First-principles data

cubic ScNbCr₄ (space group F4̄3m, #216) was studied in PBEsol, where its atomic volume equals 13.8 A^3/atom.
Within PET-OMAD-S (machine-learned potential), orthorhombic CaAg₃Zn₂ (space group Cmmm, #65) is found to have a GH of 32.43 GPa, a Young's modulus E in the Hill approximation of 85.48 GPa, a VRH Poisson's ratio of 0.318, a polycrystalline longitudinal sound velocity of 4.050 km/s, a speed of sound (shear waves, polycrystal) of 2.092 km/s and a Debye temperature ΘD from the average sound velocity of 263.8 K.
triclinic Sr₂Se₃S₃ (space group P1, #1) was studied in r2SCAN, where its effective mass of electrons equals 0.57 mₑ.
Within r2SCAN, rhombohedral B₅N₂As₃ (space group R3m, #160) is found to have an E_form of 0.12 eV/atom.
Within PET-OMat-S (machine-learned potential), trigonal ZrTa₅C₆ (space group P3̄m1, #164) is found to have a GH of 182.7 GPa, a Young's modulus E in the Hill approximation of 453.4 GPa, a single-crystal elastic constant C11 of 525.0 GPa, a single-crystal elastic constant C12 of 161.3 GPa, a single-crystal elastic constant C13 of 191.7 GPa and a single-crystal elastic constant C33 of 487.5 GPa.
monoclinic Ag₂ZnSiSe₄ (space group Pc, #7) was studied in PBEsol, where its average distance between Se and its 4 nearest neighbours equals 2.490 Å.
Within PBEsol, rhombohedral Ba₂NF (space group R3̄m, #166) (+0.8% biaxial strain in the (0001) plane) (remark: doubtful) is found to have a mean electronic dielectric constant ε∞ of 5.369 and a static refractive index n(0) averaged over directions of 2.317.
hexagonal LiMgSb (space group P6₃mc, #186) was studied in r2SCAN, where its atomic volume equals 24.3 A^3/atom.
Al2Ga2P2AsSb (space group Pmm2) was studied in HSE06, where its highest Γ-point phonon frequency of the simulation cell equals 415.8 cm⁻¹ and its mixing enthalpy with respect to Pmm2 Ga₄P₂AsSb and Pmm2 Al₄P₂AsSb equals 2.982 meV/atom.
cubic RuZnGaAl (space group F4̄3m, #216) was studied in OFR2, where its computed band gap Eg equals 0.00 eV.
vacancy-ordered double perovskite Rb₂HfCl₆ was studied in PET-MAD-S 1.6 (machine-learned potential), where its atomic volume equals 29.3 A^3/atom.
monoclinic NaLiAu₂Pb₂Te₄ (space group P2, #3) (-3% uniaxial strain along [100]) was studied in PBEsol, where its lowest q = 0 optical phonon frequency ν_opt (minus sign if imaginary) equals 26.65 cm⁻¹.